Computed values

When the point defect O(i) in IGZO (InGaZnO4) (space group P2/m, #10) (Ga and Zn ordered in rows, charge -1, spin 1/2, about Cs symmetry, nucleus: O with 1 Ga at 1.82 Å, 1 O at 2.08 Å, 2 Zn at 2.15 to 2.17 Å and 1 In at 2.31 Å, 2.08 Å from the atom with the most spin) is calculated with DD-PBE0 on HSE06 geometries (remark: this charge is never the stable one; the state is in doubt), the ¹⁷O isotropic hyperfine coupling constant is -94.2 MHz, the ¹⁷O dipolar hyperfine coupling T (A∥ = a_iso + 2T) is -75.5 MHz, the oxygen-17 quadrupole coupling constant (QCC) is -5.69 MHz and the spin density integrated over the atom's Voronoi cell is 0.443 electrons.
When the point defect V(Hf) in HZO (HfZrO4) (space group Pc, #7) (polar orthorhombic phase, Hf and Zr in alternate (001) planes, charge -3, spin 1/2, about C1 symmetry, nucleus: O with 1 Hf at 2.11 Å, 1 Zr at 2.14 Å and 1 O at 2.20 Å, with the most spin) is calculated with PBEsol on HSE06 geometries (remark: this charge is never the stable one), the ¹⁷O isotropic hyperfine coupling constant is -25.3 MHz, the ¹⁷O dipolar hyperfine coupling T (A∥ = a_iso + 2T) is -101 MHz, the oxygen-17 quadrupole coupling constant (QCC) is -10.5 MHz and the spin density integrated over the atom's Voronoi cell is 0.676 electrons.
We ran DD-PBE0 on HSE06 geometries on Ge on Si's site next to Ge on Si's site in alpha-quartz SiO2 (space group P3221) (charge -1, spin 1/2, about C1 symmetry, nucleus: O with 1 Si at 1.59 Å and 1 Ge at 1.85 Å, 1.85 Å from the atom with the most spin) (remark: this charge is never the stable one) and found that its ¹⁷O isotropic hyperfine coupling constant is -137 MHz, its ¹⁷O dipolar hyperfine coupling T (A∥ = a_iso + 2T) is -25.4 MHz, its oxygen-17 quadrupole coupling constant (QCC) is -4.69 MHz and its spin density integrated over the atom's Voronoi cell is 0.158 electrons.
We ran HSE06 on the point defect Ta(i) in monoclinic hafnium oxide (charge 0, spin 1/2, about C1 symmetry, nucleus: O with 4 Hf at 2.11 to 2.26 Å, 3.29 Å from the atom with the most spin) and found that its ¹⁷O isotropic hyperfine coupling constant is -17.0 MHz, its ¹⁷O dipolar hyperfine coupling T (A∥ = a_iso + 2T) is -3.55 MHz, its oxygen-17 quadrupole coupling constant (QCC) is -1.03 MHz, its asymmetry of the EFG tensor is 0.14, its spin density integrated over the atom's Voronoi cell is 0.051 electrons and its s-projected spin magnetization within the atom's PAW sphere is 0.002 electrons.
We ran HSE06 on the point defect O(i) in alpha-alumina (charge +2, spin 1, about C1 symmetry, nucleus: O with 4 Al at 1.87 to 2.03 Å, 2.29 Å from the atom with the most spin) (remark: a lower, rearranged state exists; the ground state is unsure) and found that its ¹⁷O isotropic hyperfine coupling constant is -6.51 MHz, its ¹⁷O dipolar hyperfine coupling T (A∥ = a_iso + 2T) is -6.85 MHz, its oxygen-17 quadrupole coupling constant (QCC) is 1.77 MHz, its asymmetry of the EFG tensor is 0.89, its spin density integrated over the atom's Voronoi cell is 0.075 electrons and its s-projected spin magnetization within the atom's PAW sphere is 0.002 electrons.
When the point defect N(O) in zinc oxide (ZnO) (charge +2, spin 1/2, about Cs symmetry, nucleus: O with 1 N at 1.36 Å and 1 Zn at 2.00 Å, 1.36 Å from the atom with the most spin) is calculated with PBEsol on HSE06 geometries (remark: this charge is never the stable one), the ¹⁷O isotropic hyperfine coupling constant is -15.6 MHz, the ¹⁷O dipolar hyperfine coupling T (A∥ = a_iso + 2T) is -54.8 MHz, the oxygen-17 quadrupole coupling constant (QCC) is -10.4 MHz and the spin density integrated over the atom's Voronoi cell is 0.333 electrons.
We ran r²SCAN on HSE06 geometries on a vacancy of O next to a vacancy of O in monoclinic ZrO2 (space group P21/c) (charge -1, spin 1/2, on the O site with 4 Zr at a mean 2.21 Å and the O site with 4 Zr at a mean 2.21 Å, about Ci symmetry, nucleus: O with 3 Zr at 2.05 to 2.15 Å, 3.69 Å from the atom with the most spin, mean of 2 alike) (remark: in a test radical the isotropic part was over 25% off the all-electron value) and found that its ¹⁷O isotropic hyperfine coupling constant is -3.23 MHz and its ¹⁷O dipolar hyperfine coupling T (A∥ = a_iso + 2T) is -0.52 MHz.
When O(N)-V(N) in sinoite (disilicon dinitride oxide) (charge +1, spin 1/2, about C1 symmetry, nucleus: O with 2 Si at 1.70 to 1.71 Å, part of the defect, 4.61 Å from the atom with the most spin) is calculated with r²SCAN on HSE06 geometries (remark: this charge is never the stable one; in a test radical the isotropic part was over 25% off the all-electron value), the ¹⁷O isotropic hyperfine coupling constant is -34.4 MHz and the ¹⁷O dipolar hyperfine coupling T (A∥ = a_iso + 2T) is -3.71 MHz.